Computed values

InP (F-43m, no. 216), H interstitial at the P-core Lomer dislocation, Burgers vector 1/2⟨110⟩, line along ⟨110⟩, glide plane (001), core structure: 5/7 ring, one defect per 16.7 Å of line by HSE06 on r2SCAN geometries (remark: not checked against measurements; the crystal between the cell's cores is strongly sheared) → equilibrium charge state q at the dislocation core for E_F = E_VBM + E_g/2 1 e, most stable charge state in the bulk with the Fermi level at mid-gap 1 e, Fermi level above the bulk VBM at which the defect in the bulk changes between charge states +1 and -1 1.33 eV
Si (Fd-3m, no. 227), substitutional Tl on the Si site at the 30° Shockley partial dislocation, Burgers vector 1/6⟨112⟩, line along ⟨110⟩, glide plane (111), core structure: glide set, with its core atoms paired along the line, one defect per 15.4 Å of line by HSE06 on r2SCAN geometries (remark: not checked against measurements) → equilibrium charge state q at the dislocation core for E_F = E_VBM + E_g/2 -1 e, most stable charge state in the bulk with the Fermi level at mid-gap -1 e, core-site defect level (+1/0) above bulk E_v 0.20 eV, core-site defect level (0/-1) above bulk E_v 0.47 eV, Fermi level above the bulk VBM at which the defect in the bulk changes between charge states 0 and -1 0.20 eV